crystal, symmetry, system, method, remark, result
the reaction Si3H8* → SiH3SiH2* + SiH3* on Co/Si-terminated CoSi(100) precovered with 0.6 iPr-dad per nm², -, "1.56 nm² cell, iPr-dad: 1,4-diisopropyl-1,4-diazabutadiene", harmonic transition-state theory on r2SCAN+rVV10//rev-vdW-DF2, the same calculation in rev-vdW-DF2 missed its lab check on clean surfaces' barriers; the slab's lower magnetic state isn't used, "base-10 logarithm of the reaction probability per incident gas molecule at 300 °C, if not blocked by the layer 0.0"
reaction MoCp2* → Mo(cyclo[CCHCHCHCH])(Cp)* + H* on Mo(111), -, -, r2SCAN+rVV10//rev-vdW-DF2, "this method puts whole depositions too far uphill; an adsorbate's ring lies on the surface, and has nearly left its metal", reaction energy with each species adsorbed separately -0.42 eV
HfZrO4, Pc, "La on Hf's site next to W on Hf's site, polar orthorhombic phase, Hf and Zr in alternate (001) planes, charge -2, spin 3/2, about C1 symmetry, nucleus: La with 8 O at 2.23 to 3.00 Å, part of the defect, 3.44 Å from the atom with the most spin", hybrid DFT (HSE06), hardly checked against measurements for such a metal; the isotropic part lacks core polarization, smallest-magnitude principal value of the HFC tensor A(¹³⁹La) -0.66 MHz; principal ¹³⁹La hyperfine coupling of second-largest magnitude -0.80 MHz; largest-magnitude principal value of the HFC tensor A(¹³⁹La) -1.27 MHz
"diamond(100)-(2×1), with one H on each dimer atom", -, "O atom (in OH; bonded to H, and to C of the surface) of reacted atomic O (turned into OH (with H from the slab, on C)), coverage 0.99 per nm²", r2SCAN ΔSCF on r2SCAN+rVV10 geometries, other products may be lower, "EB(O 1s) (adsorbate-free surface E_vac = 0, calibrated to one experimental line) 536.70 eV"
a-InGaZnO (In:Ga:Zn = 1:3:2), -, "O atom (bonded to 1 In, 1 Ga and 2 Zn; 3.02 Å from the defect) at interstitial H (charge +1; as a hydroxyl; nearest metals Ga at 2.4 Å, Ga at 2.5 Å, Ga at 2.5 Å, Zn at 2.6 Å and In at 3.1 Å)", HSE06 on r2SCAN geometries, such values missed their lab check; a learned potential made the glass, ¹⁷O quadrupolar coupling constant C_Q 2.36 MHz
a-InGaZnO (In:Ga:Zn = 2:3:1), -, "Zn atom (bonded to 4 O; 3.47 Å from the defect) at an O vacancy holding one H (charge +1; as H on metal; the missing O was bonded to 2 In and 2 Ga; nearest metals Ga at 1.9 Å, Ga at 2.2 Å, In at 2.4 Å, In at 2.4 Å and Zn at 3.5 Å)", HSE06 on r2SCAN geometries, such values missed their lab check; a learned potential made the glass, ⁶⁷Zn NQCC (C_Q) 26.9 MHz
gaseous MgH(NEt2), -, name: (diethylamido)hydridomagnesium, PBE0-D3(BJ)//ωB97X-D3(BJ), not checked against measurements; the ion is at best metastable, EA_ad 0.20 eV; vertical detachment energy of the anion 0.97 eV
Ta, #229, "boron interstitial defect (Bᵢ), most stable site, B next to 6 Ta, B taken from B2H6 with release of H2", PBEsol on rescaled r2SCAN geometries, the same calculation in r2SCAN missed its lab check on heats of solution, heat of solution without zero-point correction 0.27 eV; E_sol incl. r2SCAN ZPE -0.04 eV
P63mc 4H-SiC with 2.78% O occupancy of the Si sublattice (1.3×10²¹ cm⁻³), -, "periodic array of neutral dopants, site beside 4 C (hexagonal), at the undoped r2SCAN lattice, site symmetry m, no spin-orbit coupling", TASK on r2SCAN geometries, "not checked against measurements; another form is close in energy, and other methods may prefer it", "doping-induced shift of the lowest sublevel of the split conduction band edge (majority spin) 0.118 eV; spectral weight carried by the lowest component of the split majority-spin conduction band edge 72 %; shift ΔE of the second-lowest CBM-derived majority-spin level upon doping 0.352 eV; share of spectral weight in the second-lowest sublevel of the split CBM, majority spin 14 %; energy shift with doping of the third-lowest level split from the conduction band edge (majority spin) 0.648 eV; third-lowest split CB-edge level spectral weight, majority spin 9 %"
"fluorinated monoclinic HfO2(-111), with 18.3 F per nm², then modified (O replaced by 2 F: 2.3 per nm²)", -, "recoil ejection of HfF from the surface, kick along the outward normal to the group HfF as a whole, which has 4 Hf-F and 1 Hf-O bonds to the surface and whose Hf lies 2.01 Å below the highest atom, 1.31 nm² cell at 0 K, one trajectory after a recoil of 11.92 eV, the departing fragment being the kicked atoms with any ligands that hung on them, less any that have broken away", r2SCAN molecular dynamics, -, restoring (binding) force on the ejecting fragment at 15.87 fs 6.55 eV/Å; restoring (binding) force on the ejecting fragment at 35.54 fs 7.78 eV/Å; restoring (binding) force on the ejecting fragment at 59.54 fs 4.21 eV/Å; restoring (binding) force on the ejecting fragment at 92.54 fs 0.42 eV/Å; restoring (binding) force on the ejecting fragment at 131.54 fs 0.00 eV/Å; restoring (binding) force on the ejecting fragment at 170.54 fs 1.24 eV/Å
adsorbed SiH₃N(CH₃)₂ on the Si-terminated (111) surface of C54-phase TiSi₂ at a C₆H₆ precoverage of 1.7 nm⁻², -, 1.82 nm² cell, rev-vdW-DF2, -, longest Si–H bond in the adsorbed species 1.77 Å
"V_O+H defect, one H occupying the O vacancy, in amorphous In₂O₃ (cells of 150 atoms)", -, -, DFT (r2SCAN), "a learned potential made the glass; not checked against measurements; the RPA puts such levels lower in energy; leaves out sites that trap nothing; some of its traps are shallow in r2SCAN, and may ionise in a larger cell", "std. dev. of the charge-state transition level ε(+1/-1) over sites 0.49 eV; std. dev. of ε(+1/-1) across sites, each charge state taken after any hop to lower energy 0.40 eV"
"aqueous conversion of [Hg(CH2N5)2(H2O)2] (distorted seesaw, singlet, ligand bound by 2 ring N) to [Hg(CH2N5)2] (linear, singlet, ligand bound by 2 ring N)", -, "balanced by liquid water; ligand, in any protonation state: 5-aminotetrazolate", r2SCAN-D4/SMD//B3LYP-D4 with no outer waters, not checked against measurements, "standard Gibbs energy change (ΔG°, 25 °C) -2.7 kJ mol⁻¹"
α-quartz SiO2(0001) with 9.7 geminal silanols per nm², -, "ordered monolayer of the silanetriol C11H27NO3Si (O-H* + R-Si(OH)3 → O-Si(OH)2R* + H2O, R = 11-aminoundecyl), 3.25 molecules per nm², 2 per cell", rev-vdW-DF2, this kind of calculation missed its lab check; such changes were mostly too negative; the silanes aren't cross-linked, WF shift vs. uncoated substrate (flat-band vacuum-level step) 0.35 eV
tetragonal GeO₂, -, "chromium atom occupying a germanium lattice site (Cr(Ge)), charge +1, spin 1/2, about D2h symmetry, nucleus: O with 1 Cr at 1.84 Å and 2 Ge at 1.90 to 1.96 Å, 1.84 Å from the atom with the most spin, mean of 4 alike", r2SCAN on HSE06 geometries, in a test radical the isotropic part was over 25% off the all-electron value, a_iso(¹⁷O) 6.90 MHz; ¹⁷O anisotropic HFCC A_aniso (A∥ = A_iso + 2A_aniso) 9.85 MHz
near-interface Ge dangling bond with two Si and one Ge back-bonds at SiO₂ on strain-relaxed Si₀.₂₅Ge₀.₇₅(001), -, "0.9 Å into the Si0.25Ge0.75 from interface 1, total charge 0, reaction: among the atoms of Ge• + HCl, a step that breaks Cl-H and forms Ge-H and Si-Cl", LC-ωPBE, "one path at one site in one model; only one step of a longer route, starting from an intermediate; not checked against measurements", energy change from the isolated neutral dangling bond and gaseous HCl to the initial state 0.31 eV
W, #229, "ordered alloy formed by replacing 1 out of every 16 W atoms with Sn, neutral W15Sn cell of symmetry Pm-3m, in tension along [100], other stresses relaxed", DFT (r2SCAN), not checked against measurements; earlier instabilities weren't tested, tensile σ_ideal (first true-stress peak) 24.8 GPa; ε_eng at peak tensile stress 15 %; solute-induced relative change in the host's ideal strength in tension -23.4 %
amorphous InGaZnO4 with 6.9 OH per nm², -, "band of the bend of OH bonded to Ga (mixed with the bend of OH bonded to two Zn; one mode per cell) at the reacting site before the step O-H* + O-SiH2(NEt2)* → (O)2SiH2* + HNEt2 (earlier: SiH2(NEt2)2 binds at O-H and loses NEt2 as HNEt2), 1.2 nm² cell", r2SCAN+rVV10, "not checked against measurements; one small patch, and a learned potential made the glass", IR intensity per cell with the field normal to the surface 5.6 km/mol
reaction Al(N(CH3)2)3* → Al(N(CH3)2)2* + N(CH3)2* on Al-terminated RuAl(100) precovered with 14.9 Al per nm², -, 1.61 nm² cell, optB88-vdW//rev-vdW-DF2, the same calculation in rev-vdW-DF2 missed its lab check on clean surfaces' barriers; the layer is metastable, "saddle-point energy with respect to the gaseous reactant -1.53 eV; coverage-induced shift of the transition-state energy from its clean-surface value, both relative to the gas phase 0.74 eV"
near-interface V_Ga at SiO₂/GaN(11̄00), -, "6.3 Å into the GaN from interface 1, at a site bonded to 4 N", hybrid DFT (HSE06), one site in one model, "net spin magnetic moment in charge state -3 0.00 μ_B; d_min(N–N) across the vacancy, q = -3 3.46 Å"
"P42/nmc-phase ZrO₂ whose cation sites are 3.12% Be and whose O sites are 1.56% vacant, the vacancies compensating the dopant", -, "clamped to the polar phase's (001) plane at -2% biaxial strain, in its own lowest orientation, one quasi-random Zr31BeO63 cell", HSE06 on r2SCAN+rVV10 geometries, the same calculation in r2SCAN+rVV10 missed its lab check, relative energy with respect to the ferroelectric Pca2_1 film -14.1 meV per formula unit
"Si(100)-(2×1), with one H on each dimer atom", -, "band of the C-C stretch of CH bonded to two C and Ru (mixed with the bend of CH bonded to two C and Ru; the 3rd highest in wavenumber of 3 such; 2 modes per cell) at the reacting site after the step Si-H* + Ru(EtCp)(dmpd) → Si-Ru(EtCp)* + Hdmpd (dmpd = 2,4-dimethylpentadienyl), 1.2 nm² cell", r2SCAN+rVV10, the product may have lower forms, lower end of the band's harmonic frequency range 1371 cm-1; ω_harm (highest mode of the band) 1385 cm-1
"TiN thermal ALD with alternating Ti(CH₃)Cl₃ and (CH₃)₃CNH₂ pulses, Ti(CH₃)Cl₃ first, on TiN(100) with mixed N–Ti termination", -, "doses: 10 Pa for 2 s then 100 Pa for 10 s, with 5 s purges", a mean-field microkinetic model on rev-vdW-DF2 (worse than guessing on published processes), "this model missed its lab check; the model lacks some of a nitride's states, so a lack of growth may be false; growth from the precursor alone may be false; the model has no sink for the precursor's carbon, so any that stays limits growth; by-products leave only because the model's crowding weakens their binding; self-limited growth, off the film's composition, with solid C favoured", net N GPC at 400 °C 0.034 atoms/nm²; net Ti GPC at 400 °C 0.20 atoms/nm²
surface dissociation step SiHF₃* + * → SiF₃* + H* on Co/Si-terminated CoSi₂(110), -, -, harmonic transition-state theory on optB88-vdW//rev-vdW-DF2, the same calculation in rev-vdW-DF2 missed its lab check on barriers; it probably has a faster way to split, "log10 of the forward rate constant in s⁻¹ at 200 °C 6.3; log10 of the forward rate constant in s⁻¹ at 300 °C 7.3; log10 of the forward rate constant in s⁻¹ at 400 °C 8.0; log10 of the reverse rate coefficient in s⁻¹ per surface site at 300 °C, for unit coverages of the reacting species 2.4; reactive sticking coefficient at 300 °C (log10) -5.6"
monolayer MoS₂ with Cl substituting for S at 1.4 per nm², -, "recoil ejection of MoCl from the surface, kick along the outward normal to the group MoCl as a whole with ligands that it shared with its neighbours, which has 5 Mo-S and 2 Cl-Mo bonds to the surface and whose Mo lies 1.77 Å below the highest atom, 1.40 nm² cell at 0 K, one trajectory after a recoil of 15.32 eV", r2SCAN molecular dynamics, -, net restoring force F acting on the recoiling MoCl at 119.5 fs 1.75 eV/Å; net restoring force F acting on the recoiling MoCl at 145.48 fs 1.59 eV/Å; net restoring force F acting on the recoiling MoCl at 170.59 fs 1.20 eV/Å; net restoring force F acting on the recoiling MoCl at 203.83 fs 0.80 eV/Å; net restoring force F acting on the recoiling MoCl at 242.3 fs 0.62 eV/Å; net restoring force F acting on the recoiling MoCl at 289.01 fs 0.28 eV/Å
bare Ru(0001), -, "C atom (in C14H18Ru; bonded to H, 2 C and Ru; one of 4 alike) of reacted Ru(EtCp)2 (rearranged), coverage 0.99 per nm²", PBEsol ΔSCF on r2SCAN+rVV10 geometries, "its lab check passed, but had no case like this; other products may be lower", "C 1s binding energy (referenced to the Fermi level, calibrated to one measured line) 284.53 eV"
MgZnO2 (Pmc21) with Cl on 6.25% of the O sites (2.6×10²¹ cm⁻³), -, "ordered alloy, periodic array of neutral dopants, site beside 2 Mg and 2 Zn, at the undoped r2SCAN lattice, site symmetry m, no spin-orbit coupling", DFT (r2SCAN), "not checked against measurements; another form is close in energy, and other methods may prefer it", doping-induced shift of the lowest VBM-derived level -0.466 eV; spectral weight in the lowest-energy level arising from valence band edge splitting 12 %; doping-induced shift of the second-lowest VBM-derived level -0.066 eV; spectral weight carried by the second-lowest component of the split valence band maximum 76 %
interface-adjacent H interstitial at the coherent In₀.₅Ga₀.₅As/InP(001) heterointerface, -, "3.1 Å into the In0.5Ga0.5As from interface 1, bonded to 1 As at charge +1, bonded to 1 Ga at charge -1, Fermi level at the VBM of In0.5Ga0.5As, against H2 molecules", DFT (r2SCAN), one site in one model; not checked against measurements, E_form(q = +1) 0.80 eV; E_form(q = 0) 1.62 eV
ferroelectric SrBi₂Ta₂O₉, -, "erbium atom occupying a bismuth lattice site (Er(Bi)), with the pure elements as reservoirs", hybrid DFT (HSE06), the guest's 4f shell is frozen; not checked against measurements, formation energy ΔEf with the Fermi level at the center of the bandgap -5.88 eV; ground-state defect charge for EF − EV = Eg/2 0.00 e; energy of formation for net charge 0 with the electron chemical potential at the VBM -5.88 eV
polar Pca2₁ phase of Hf₀.₅Zr₀.₅O₂ with 12.5 cat.% La and F on 6.25% of anion sites, -, "stress-free, one quasi-random Hf14Zr14La4O60F4 cell, single domain, axis 1 the long one and 3 along the polarization as counted from fluorite", hybrid DFT (HSE06), not checked against measurements, elastic modulus C44 81 GPa; elastic modulus C55 64 GPa; elastic modulus C66 94 GPa
"aqueous InF₂(H₂O)-NHIn(OH)₂(H₂O) + F⁻ reaction (In–N cleavage, InN cluster model)", -, "3 further explicit waters, etchant at 1 mol/L, a path on which the metal first binds the new group", ωB97M-V/SMD//B3LYP-D4, "this method missed its lab check; the metal has fewer neighbors than in many solids, so may react far more easily than its film; the metal may hold too few waters; ωB97M-V's barriers on metals are below measured ones; forms with a further bridge, which can be much lower, were left out", "Gibbs free energy barrier at 25 °C (largest rise from the reactants or any preceding minimum) 76.7 kJ mol⁻¹; log10 k (Eyring, per bond, k in s⁻¹, 25 °C, 1 M etchant) -0.6"
gaseous FeH(CO)3, -, name: tricarbonylhydridoiron, B2GP-PLYP-D3(BJ)//ωB97X-D3(BJ), "not checked against measurements; this method's vertical and adiabatic electronic energies are in an impossible order, so at least one is poor", VEA 1.26 eV